Calculated properties

DFT (PBEsol) predicts that PbTiO3 perovskite (biaxially strained (110) film, ε = 0%, space group P1) (remark: not checked against measurements) has an elastic strain energy relative to the stress-free state of 29.0 meV per formula unit and a mean in-plane stress σ_∥ (tension positive) of 2.4 GPa. DFT (LDA) predicts that Ba-alloyed SrTiO3 perovskite with 4 Ba on the Sr sublattice per 8 formula units (one quasi-random cell, (110) film at 0% biaxial strain, space group Cc) (remark: not checked against measurements; for one orientation of the dopants) has an elastic strain energy relative to the stress-free state of -0.3 meV per formula unit and a mean in-plane stress σ_∥ (tension positive) of 0.0 GPa.